Computed values

Crystal; Space group; System; Method; Remark; Result; experiment
Sr3SbBr3; Pm-3m, cubic; -; r2SCAN+rVV10; -; "shear modulus μ 19 GPa; Young's modulus 47 GPa"; -
aeschynite-type calcium metatantalate; -; -; HSE06 hybrid DFT; -; "calculated min. direct gap 5.11 eV; ρ_calc 7.38 g/cm^3; formation energy with respect to competing phases -25 meV/atom"; -
Aurivillius-phase lead bismuth niobate; Cmc21, orthorhombic; -; r2SCAN meta-GGA; -; B0 66 GPa; -
weberite-type La3TaO7; Cmcm; -; r2SCANh; -; "ε_inf 4.26; minimum optical phonon frequency at q = 0 -35 cm⁻¹; highest phonon frequency at Γ with the non-analytical term correction 855 cm⁻¹"; -
zirconium carbosulfide MAX phase; P63/mmc, hexagonal; -; r2SCAN with the coupling to phonons; -; linear specific heat coefficient γel (r2SCAN, incl. any SOC correction) 1.81 mJ/(mol K²); -
GeTeO5; P21; -; HSE06 hybrid DFT; -; "calculated min. direct gap 3.58 eV; calculated Eg (with SOC) 3.58 eV"; -
K3Cu8Te2S4; C2/m, monoclinic; -; r2SCAN+rVV10; -; formation energy per atom -0.57 eV per atom; -
FeCo7; Fm-3m, cubic; -; revTPSS; -; volume 10.6 Å^3/atom; -
ZnScGaO4; P2/m, monoclinic; -; r2SCAN meta-GGA; -; "shear modulus μ 67 GPa; Young's modulus 178 GPa"; -
Zn3Mo2O9; P21/m; -; r2SCAN+U; -; "ρ_calc 4.31 g/cm^3; formation energy with respect to competing phases 13 meV/atom"; -
LiFeP; P4/nmm, tetragonal; -; DFT (PBEsol); -; "ρ_calc 4.02 g/cm^3; formation energy with respect to competing phases -29 meV/atom; DOS(EF) 0.51 per eV per atom"; -
Ba2Sr3CaMg2Si4O16; P3m1, trigonal; -; r2SCAN meta-GGA; -; volume 12.9 Å^3/atom; -
Sc3PtCu2; P-3m1, trigonal; pair: Cu Pt; a learned potential, in random cells that it relaxed and DFT didn't; -; chemical ordering energy from an ML potential on its own optimized structures, without DFT reoptimization 8 meV/atom; -
C11b HfPd2; -; -; r2SCAN meta-GGA; -; magnetic moment per atom 0.00 μB/atom; -
Ta2Ni3Se8; Pbam; (120) surface, no spin; r2SCAN meta-GGA; may be polar; surface energy per unit area 0.23 J/m^2; -
ZnSe; P6222; -; HSE06+D3; -; formation energy per atom -0.69 eV per atom; ZnSe (F-43m): formation enthalpy -163 kJ/mol (298 K)